DFT results

## Co$_{2}$RuSi$_{2}$ (space group I4/mmm), (001) biaxial strain, ε = -1%
mBEEF results
density of electronic states g(E) within roughly 0.2 eV on either side of the Fermi level: 0.975 states/eV per atom
energy relative to the unstrained structure: 2.230 meV per atom
average in-plane stress (σ$_{xx}$ + σ$_{yy}$)/2 (tensile > 0): -2.573 GPa

## Zr$_{2}$Ni$_{4}$ZnAl (space group P-3m1)
DFT-PBEsol results
density of electronic states g(E) within roughly 0.2 eV on either side of the Fermi level: 0.705 states/eV per atom
shear modulus (VRH average): 61.50 GPa
Young's modulus E in the Hill approximation: 163.8 GPa
elastic stiffness c11: 250.1 GPa
elastic stiffness c12: 128.4 GPa
elastic stiffness c13: 112.8 GPa

## IrAuIn$_{2}$ (space group Pmmm)
LDA (VWN) results
density of electronic states g(E) within roughly 0.2 eV on either side of the Fermi level: 0.417 states/eV per atom
average Fermi velocity: 6.806 10⁵ m/s

## B31 nickel monosilicide, (001) biaxial strain, ε = +4.5%
DFT-PBEsol results
density of electronic states g(E) within roughly 0.2 eV on either side of the Fermi level: 0.260 states/eV per atom
energy relative to the unstrained structure: 40.64 meV per atom
average in-plane stress (σ$_{xx}$ + σ$_{yy}$)/2 (tensile > 0): 11.16 GPa

## Ta$_{6}$Te$_{3}$S (space group Amm2)
rVV10 results
remark: doubtful
density of electronic states g(E) within roughly 0.2 eV on either side of the Fermi level: 0.630 states/eV per atom

## LaIrPt (space group P-6m2)
BLYP results
density of electronic states g(E) within roughly 0.2 eV on either side of the Fermi level: 0.391 states/eV per atom
average Fermi velocity: 1.917 10⁵ m/s

## Cd$_{2}$Al (space group Cmmm)
LDA (VWN) results
density of electronic states g(E) within roughly 0.2 eV on either side of the Fermi level: 0.341 states/eV per atom

## ordered PtS0.5Se0.5Te (space group R3m)
DFT (LDA) results
density of electronic states g(E) within roughly 0.2 eV on either side of the Fermi level: 0.672 states/eV per atom

## Zr$_{3}$Ga (space group Pmmn)
SCAN+rVV10 results
density of electronic states g(E) within roughly 0.2 eV on either side of the Fermi level: 0.880 states/eV per atom

## Zr$_{2}$S$_{3}$Te (space group P3m1), in the unit cell of Pt$_{2}$S$_{3}$Te
rVV10 results
density of electronic states g(E) within roughly 0.2 eV on either side of the Fermi level: 0.231 states/eV per atom

## Fe$_{2}$InGe (space group Fm-3m)
PBEsol+SOC results
remark: not the ground state
density of electronic states g(E) within roughly 0.2 eV on either side of the Fermi level: 1.420 states/eV per atom
maximum local spin moment: 1.611 μB
magnitude of the largest atomic orbital magnetic moment: 0.070 μB

## Zr$_{2}$PdNiZn$_{2}$In$_{2}$ (space group P-4m2)
vdW-DF-cx results
density of electronic states g(E) within roughly 0.2 eV on either side of the Fermi level: 0.381 states/eV per atom